Calculated properties

crystal, symmetry, case, theory, remark, result
3R-MoTe2, -, for T = 300 K, r²SCAN+rVV10, -, lattice thermal conductivity along the a axis within a single 100 nm grain 13 W/mK; lattice contribution to the thermal conductivity along b within one grain of size 100 nm 13 W/mK; c-axis lattice thermal conductivity of a single 100 nm grain 0.80 W/mK
SrGeO3, "P212121, #19", -, r2SCAN meta-GGA, -, vib. free energy (50 K) 64 meV/atom; vib. free energy (100 K) 62 meV/atom; vib. free energy (200 K) 50 meV/atom; vib. free energy (298 K) 30 meV/atom; vib. free energy (600 K) -67 meV/atom; vib. free energy (1000 K) -251 meV/atom
Ba2MgSe3, "Pnma, #62", for T = 600 K, r²SCAN+rVV10, -, lattice thermal conductivity along the a axis 0.86 W/mK; b-axis lattice thermal conductivity 1.3 W/mK; lattice thermal conductivity κ_l in the c direction 0.70 W/mK
Na2S2O8, P-1, electrons, HSE06+SOC, "The electrons are so heavy that they may hop rather than move in bands, which the calculation assumes", maximum PF/τ at room temperature 7.5 ×10¹⁰ W/(m K² s); maximum PF/τ at 600 K 6.0 ×10¹⁰ W/(m K² s); maximum PF/τ at 900 K 4.4 ×10¹⁰ W/(m K² s)
Na2LiAlP2, "Cmce, #64", -, r2SCAN meta-GGA, -, maximum phonon wavenumber 470 cm-1; zone-center wavenumber ν_LO of the highest longitudinal mode 469 cm-1; DOS-weighted average phonon frequency ω_av 243 cm-1; Debye characteristic temperature from the first moment of the phonon spectrum 466 K; largest gap in the phonon spectrum 7 cm-1; vibrational zero-point energy 45.2 meV/atom
ZnGa3ON3, "P1, #1", conduction-band electrons, HSE06+SOC, -, thermoelectric power (TEP) at 600 K with doping of 1e+18 per cubic centimetre -385 μV K⁻¹; thermoelectric power (TEP) at 600 K with doping of 1e+19 per cubic centimetre -197 μV K⁻¹; thermoelectric power (TEP) at 600 K with doping of 1e+20 per cubic centimetre -63 μV K⁻¹
C4H14CaN2O7, "P-1, #2", conduction-band electrons, HSE06+SOC, -, thermoelectric power (TEP) at room temperature with doping of 1e+18 per cubic centimetre -665 μV K⁻¹; thermoelectric power (TEP) at room temperature with doping of 1e+19 per cubic centimetre -467 μV K⁻¹; thermoelectric power (TEP) at room temperature with doping of 1e+20 per cubic centimetre -269 μV K⁻¹; thermoelectric power (TEP) at room temperature with doping of 1e+21 per cubic centimetre -72 μV K⁻¹
W2Ga5, P4/mbm, -, r2SCAN meta-GGA, -, W RMS displacement per axis at 0 K 0.028 Å; Ga RMS displacement per axis at 0 K 0.043 Å
Cu3Ga3SiSe8, P-4, -, r2SCAN meta-GGA, without LO-TO splitting, top zone-centre optical mode 417 cm-1
AgGaP2Se6, "P-31c, #163", -, r²SCAN+rVV10, without LO-TO splitting, top zone-centre optical mode 465 cm-1
(NO2)2(S3O10), "Cc, #9", -, r²SCAN+rVV10, -, spontaneous polarisation 1.8 μC cm⁻²; ferroelectric switching barrier (upper bound) 3.6 meV/atom; upper bound on the polar well depth 3.6 meV/atom; upper bound on the theoretical polarization switching field 39.5 MV/cm; nonpolar reference energy per atom above the polar state 3.6 meV/atom
chalcopyrite ZnGeAs2, I-42d, -, r2SCAN meta-GGA, -, α_V/3 at room temperature 7.2 ppm/K; mean coefficient of linear thermal expansion from 300 to 1000 K 7.7 ppm/K; fully quasi-harmonic thermal expansion coefficient at room temperature 7.4 ppm/K; Gruneisen constant at room temperature 0.86; (∂P/∂T)_V at room temperature 1.5 MPa/K; ZPE-induced relative change in equilibrium volume 0.40 % of volume
NiSn(PO4)2, "P21/m, #11", -, r²SCAN+U, -, centroid of the Ni-projected phonon DOS 205 cm-1; centroid of the Sn-projected phonon DOS 206 cm-1; centroid of the P-projected phonon DOS 640 cm-1; centroid of the O-projected phonon DOS 528 cm-1
CuTi2O5, "C2/c, #15", -, r2SCAN meta-GGA, -, centroid of the Cu-projected phonon DOS 193 cm-1; centroid of the Ti-projected phonon DOS 310 cm-1; centroid of the O-projected phonon DOS 431 cm-1
C4H4ON2S, "P-1, #2", -, r²SCAN+rVV10, -, vib. free energy (50 K) 194 meV/atom; vib. free energy (100 K) 193 meV/atom; vib. free energy (200 K) 187 meV/atom; vib. free energy (298 K) 177 meV/atom; vib. free energy (600 K) 126 meV/atom; vib. free energy (1000 K) 21 meV/atom
AgBi2SbO6, "R3, #146", -, r2SCAN meta-GGA, -, refractive index for light polarized perpendicular to the c axis 2.376; index of refraction for c-polarized light 2.291